Task: estimate the mBJ result for ZrGeSi2N4O2 (space group P1).
Answer: directional harmonic mean hole mass ⟨1/mh*⟩⁻¹ 1.880 m_0